r²SCAN ΔSCF on r²SCAN+rVV10 geometries predicts that a C atom (in C9H24HfN3; bonded to 2 H, N and C; one of 3 alike) of the adsorbed product of the step Ge-H* + Hf(NEtMe)4 → Ge-Hf(NEtMe)3* + HNEtMe on H-terminated Ge(100)-(2×1) (one H per dimer atom) (at a coverage of 0.78/nm²) (remark: not checked against measurements; the product may have lower forms) has a XPS chemical shift of C 1s vs. C bonded to 2 H, N and C in Hf(NEtMe)4(g) of -0.20 eV, an initial-state part of the C 1s shift (relative to C bonded to 2 H, N and C in gaseous Hf(NEtMe)4) of 0.90 eV and a final-state (screening) part of the C 1s shift (relative to C bonded to 2 H, N and C in gaseous Hf(NEtMe)4) of -1.10 eV.
PBEsol gives the band of the bend of OH bonded to two Al and Hf (the higher in wavenumber of 2 such; one mode per cell) at the reacting site after the step O-H* + HfI4 → O-HfI3* + HI on (0001)-oriented α-Al2O3 with a hydroxylated surface (15.3 bridging OH sites/nm²) (1.4 nm² supercell) (remark: such values missed their lab check in r2SCAN+rVV10; the product may have lower forms) a harmonic vibrational wavenumber ν̃ of 1092 cm⁻¹.
r²SCAN-D4/SMD//B3LYP-D4 gives the splitting of the SiH(OH)-Si bond by OH⁻ at a (100)-type edge atom of a water-solvated ten-atom silicon cage with dangling bonds saturated by hydrogen (extra explicit waters: 3, etchant: 1 M, mechanism: direct (no adduct), path: alternative to the lowest found) (remark: this method missed its lab check) a ΔG‡(25 °C, largest rise from reactants or any earlier minimum) of 62.1 kJ/mol.
r²SCAN+rVV10 gives the initially bare GaN(10-10) surface at HCl coverage of 9.1 nm⁻² (surface unit cell of 0.99 nm²) (remark: a rebuilt layer, which a real surface needn't reach) a shift of the vacuum level from the unmodified surface, relative to the potential deep in the slab of 2.41 eV.
ωB97M-V//r²SCAN+rVV10 gives the reaction O-H* + O-W(NtBu)2(NMe2)* → (O)2W(NtBu)2* + HNMe2 (later ligand exchange; following O-H* + W(NtBu)2(NMe2)2 → O-W(NtBu)2(NMe2)* + HNMe2; the grafted W is bonded to one O of the surface) on amorphous SiO2 surface with an OH density of 4.1 nm⁻² (surface cell area 1.45 nm²) (remark: not checked against measurements; may be largely strain; one patch of a glass that a learned potential made) a reaction energy ΔEr to the isolated products of 0.72 eV, a ΔEr to the adsorbed product state, prior to desorption of -0.12 eV and an energy cost of desorbing the gaseous product from the surface of 0.84 eV.
PBEsol on r²SCAN+rVV10 geometries gives a missing O atom at the (010) 180° domain wall of ferroelectric orthorhombic HfO2 (space group Pca2₁) (locally Pbca wall with tetragonal-mode reversal but no polar-layer shift, moving with O going through the metal plane, one q = +1 defect per 53 Å² of wall, located at (0.25, 0.75, 0.25) in the non-polar parent cell, 3-fold O site) (remark: not checked against measurements; uncorrected for its images' field, which can attract the wall) a barrier to the wall stepping through the defect in the more favorable direction of 0.771 eV, an activation energy for the domain wall to step through the defect (harder direction) of 0.861 eV, an overall migration barrier of the domain wall past the defect in the easier direction of 0.942 eV and a largest overall uphill energy for the domain wall to get past the defect, harder of the two directions of 0.943 eV.
ωB97M-V/SMD//B3LYP-D4 with no outer waters gives [Ba(H2PO4)(H2O)8]⁺(aq) (tricapped trigonal prismatic, singlet, ligand bound by 1 phosphoryl O, protonated at phosphoryl O ×2; ligand, in any protonation state: phosphate) an orbital energy of the HOMO of -10.726 eV, a lowest unoccupied MO energy (orbital may be spatially diffuse) of 0.268 eV, a continuum solvation energy of -374.5 kJ/mol and an electric dipole moment with respect to the center of mass of 16.57 D.
PBEsol predicts that Pca2₁ ZrO2 (in-plane lattice fixed to the polar phase's (001) plane at +3% biaxial strain, most stable orientation of this phase) (remark: not checked against measurements) has a shortest pseudocubic lattice parameter of 4.955 Å, a middle pseudocubic lattice parameter of 5.202 Å and a maximum pseudocubic lattice parameter of 5.415 Å.
LAK + Landauer transport gives the Σ17 (410)[001] symmetric tilt grain boundary in bcc Mo (remark: the same calculation in r2SCAN missed its lab check) an AR of 0.869 fΩ m², an average electron reflection coefficient of 50.8 % and an area-normalised Landauer conductance, G/A of 0.5848 ×10¹⁵ S/m².
r2SCAN gives B_Si in β-Si3N4 (lowest-energy configuration for each charge state) (remark: not checked against measurements) a relaxation volume in charge state 0 of -6.6 Å^3.
PBEsol ΔSCF on r²SCAN+rVV10 geometries predicts that an N atom (in C9H24HfN3; bonded to 2 C and Hf) of the adsorbed product of the step O-H* + Hf(NEtMe)4 → O-Hf(NEtMe)3* + HNEtMe on OH-terminated bixbyite In2O3(111) with a bridging OH density of 3.4 nm⁻² (at a coverage of 0.56/nm²) (remark: its lab check passed, but had no case like this; the product may have lower forms) has a N 1s core-electron binding energy (CEBE) from the adsorbate-free substrate's vacuum level on a scale anchored to one measured line of 401.62 eV.
r²SCAN+rVV10 predicts that perovskite CaTiO3 with 6 La for Ca and 6 Al for Ti in 8 formula units (one quasi-random cell, stress-free, space group Amm2) (remark: not checked against measurements) has an average bond length at the Ca sites of 2.615 Å, a smallest nearest-neighbor distance around Ca of 2.433 Å, an effective number of nearest neighbors around Ca of 10.2, a maximum atomic displacement of Ca relative to its ideal position of 0.17 Å, an average bond length at the La sites of 2.623 Å and a smallest nearest-neighbor distance around La of 2.422 Å.
ωB97M-V/SMD//B3LYP-D4 with 12 explicit outer waters gives [TaOF(OH)4]2− in water (octahedral structure, 2S + 1 = 1) a net IAO charge on the outer-sphere waters of -0.61 e.
PBE0-D3(BJ) predicts that the gas-phase reaction Ba(OiPr)2 → Ba(OH)(OiPr) + propene (remark: not checked against measurements) has a ΔH_298K for the reaction of 73.2 kJ/mol and a molar reaction entropy Δ_rS_m at 298 K and 1 bar of 178 J/(mol K).
spin-polarized r²SCAN+rVV10 on geometries relaxed without spin gives a shorted FeCAP made of (001)-oriented Pca21 Hf0.5Zr0.5O2 and (100)-oriented, oxygen-terminated RuO2 electrodes (8 cation planes thick, ordered alloy, rutile RuO2 strained to fit the film, abrupt single-domain model, polarization counted from cubic fluorite, polarized from bottom to top, with one O vacancy in the outermost layer at the top interface, one per 79 Å², neutral cell) (remark: not checked against measurements; an energy is sensitive to spin; the film became distorted at an interface) an uncorrected vacancy formation energy referenced to O2 at 0 K of 3.19 eV.
RPBE//rev-vdW-DF2 gives the O-transfer step from adsorbed CH3O to the Cu(111) surface, CH3O* → CH3* + O* a transition-state energy relative to the adsorbed reactant of 1.84 eV.
PW6B95-D3(BJ)//ωB97X-D3(BJ) gives the product complex for the gas-phase ligand-exchange reaction MoO2Cl2 + Al(CH3)3 → MoO2(CH3)Cl + Al(CH3)2Cl (S = 0) (remark: not checked against measurements) a relative enthalpy at 298 K (vs. separated reactants) of -150.4 kJ/mol.
B2GP-PLYP-D3(BJ)//ωB97X-D3(BJ) gives the gas-phase ion-pair formation e⁻ + SbHF → SbH⁺ + F⁻ + e⁻ (remark: not checked against measurements) a thermochemical threshold at 0 K of 9.41 eV.
ωB97M-V/SMD//B3LYP-D4 predicts that the aqueous cleavage of the Si-Si bond of SiF-Si under the dimer of a nine-atom cage cut from Si(100) and capped with H (a cluster model of silicon) by HF (3 added explicit waters, c(etchant) = 1 mol/L, along the associative path) (remark: this method missed its lab check) has a ΔE‡_elec(gas) contribution to ΔG‡ (25 °C) of 76.1 kJ/mol, an implicit solvation contribution to the free energy barrier at 25 °C of -43.4 kJ/mol, a zero-point component ΔE_ZPE of the Gibbs activation energy at 25 °C of 0.8 kJ/mol, a finite-temperature enthalpy correction to the Gibbs free energy barrier (without ZPVE) at 25 °C of 3.4 kJ/mol and an entropic contribution (−TΔS‡) to the Gibbs free energy of activation at 25 °C of 45.0 kJ/mol.
PBE0-D3(BJ) predicts that the gas-phase reaction SiH2I2 + NH3 → SiHI2(NH2) + H2 (remark: not checked against measurements; the barrier from the reactants' complex may be much higher) has a one-step barrier height in enthalpy at 298 K with respect to the free reactants of 128.1 kJ/mol and an entropy of activation at 298 K and 1 bar (elementary step, from separated reactants) of -142 J/(mol K).
transition-state theory with Eckart tunneling on ωB97M-V//ωB97X-D3(BJ) gives the gas-phase abstraction TiCpCl3 + CH3 → TiCpCl2 + CH3Cl (remark: not checked against measurements) a base-10 logarithm of the limiting high-pressure rate constant k∞ in cm³ molecule⁻¹ s⁻¹ at 100 °C of -19.8, a base-10 logarithm of the limiting high-pressure rate constant k∞ in cm³ molecule⁻¹ s⁻¹ at 200 °C of -18.4, a base-10 logarithm of the limiting high-pressure rate constant k∞ in cm³ molecule⁻¹ s⁻¹ at 300 °C of -17.6 and a base-10 logarithm of the limiting high-pressure rate constant k∞ in cm³ molecule⁻¹ s⁻¹ at 400 °C of -16.9.
ωB97M-V//r²SCAN+rVV10 with a CCSD(T) cluster correction predicts that the reaction AlCH3(g) + H* → AlH(CH3)* (insertion in a surface bond) at a surface C atom on 4H-SiC (000-1) surface with all dangling bonds capped by H (surface cell area 0.98 nm²) (remark: not checked against measurements) has an E_ads of the unreacted molecule (negative = bound) of -0.28 eV and a reaction energy from separated reactants to product of -1.71 eV.
r²SCAN with HSE06 band edges predicts that N on O's site in HfZrO4 in P-1 (an ordered alloy, on the 2i site with 1 Hf + 2 Zr + 1 O neighbours at a mean 2.20 Å) (remark: this method missed its lab check on levels) has a ZPL position for electron capture by a center of charge 0 of 3.33 eV, a lattice relaxation energy for electron capture by the 0 charge state of 1.17 eV, an average vibrational quantum for electron capture by a centre of charge 0 of 52 meV, a lower-bound Huang-Rhys factor for capture of an electron by the defect with charge 0 of 22.4, a classical ΔEb for nonradiative electron capture at charge 0 of 1.00 eV and an emission bandwidth at 300 K for electron capture by a center of charge 0 of 0.67 eV.
r²SCAN+rVV10 gives rutile-phase TiO2 containing 1 Mg in place of Ti and 1 vacant O site per 8 formula units (lowest-energy configuration found, (101) film coherently strained to SnO2, space group P1) (remark: not checked against measurements; for one orientation of the dopants) an effective number of nearest neighbors around Ti of 5, a maximum atomic displacement of Ti relative to its ideal position of 0.45 Å and a maximum atomic displacement of O relative to its ideal position of 0.20 Å.